{"formula": "AsI₂O₄Pb₂Sb", "sg": "Amm2", "xc": "r2SCAN", "density [g/cm³]": 7.121, "average nearest-neighbour interatomic distance [angstrom]": 2.378, "a [angstrom]": 5.439, "unit cell dimension b [angstrom]": 5.769, "c lattice constant [angstrom]": 13.81, "average distance d_avg from Sb to the 4 nearest atoms [angstrom]": 2.110}
{"formula": "Ba₆GeO₈", "sg": "Fm-3m", "xc": "r2SCAN", "density [g/cm³]": 5.625, "average nearest-neighbour interatomic distance [angstrom]": 2.363, "a [angstrom]": 10.66, "avg. NN distance at the Ba site (6 neighbors) [angstrom]": 2.715}
{"formula": "Rh₃Sn", "sg": "P6₃/mmc", "xc": "r2SCAN", "density [g/cm³]": 11.74, "average nearest-neighbour interatomic distance [angstrom]": 2.744, "a [angstrom]": 5.593, "c lattice constant [angstrom]": 4.463, "avg. NN distance at the Rh site (12 neighbors) [angstrom]": 2.772}
{"formula": "Al₃Ni₂Rh", "sg": "P-3m1", "xc": "r2SCAN", "density [g/cm³]": 6.755, "average nearest-neighbour interatomic distance [angstrom]": 2.505, "a [angstrom]": 4.112, "c lattice constant [angstrom]": 5.056, "avg. NN distance at the Rh site (8 neighbors) [angstrom]": 2.534}
{"formula": "Ag₅Y", "sg": "F-43m", "xc": "PBEsol", "density [g/cm³]": 9.249, "average nearest-neighbour interatomic distance [angstrom]": 2.861, "a [angstrom]": 7.670, "avg. NN distance at the Y site (16 neighbors) [angstrom]": 3.216}
{"formula": "Bi₂FeLa₆Ru", "sg": "R3m", "xc": "PBEsol", "density [g/cm³]": 7.919, "average nearest-neighbour interatomic distance [angstrom]": 2.797, "a [angstrom]": 7.464, "c lattice constant [angstrom]": 18.36, "average distance d_avg from Fe to the 6 nearest atoms [angstrom]": 2.597, "average distance d_avg from Ru to the 6 nearest atoms [angstrom]": 2.695}
{"formula": "Ag₂BeSe₃SnTe", "sg": "P1", "xc": "HSE06", "density [g/cm³]": 5.657, "average nearest-neighbour interatomic distance [angstrom]": 2.413, "a [angstrom]": 6.034, "unit cell dimension b [angstrom]": 6.155, "c lattice constant [angstrom]": 6.993, "mean nearest-neighbor distance d_NN(Se) [angstrom]": 2.241}
{"formula": "HfMo₂Si₂Zr", "sg": "Cm", "xc": "r2SCAN", "density [g/cm³]": 8.695, "average nearest-neighbour interatomic distance [angstrom]": 2.616, "a [angstrom]": 8.785, "unit cell dimension b [angstrom]": 5.109, "c lattice constant [angstrom]": 6.163, "β (conventional cell) [degrees]": 134.4}